DFT results

anti-NiAs-type niobium(III) nitride, -1.5% uniaxial deformation along [1-100] by hybrid DFT (HSE06) -> wavenumber of the lowest-lying optical phonon at the Brillouin zone centre (negative if imaginary) 176.5 1/cm